formula, space group, case, theory, theoretical minimum vertical band gap [eV]
rhombohedral MoSTe, R3m, biaxially strained by -1.6% in the (0001) plane, GW (G0W0@PBE), 1.684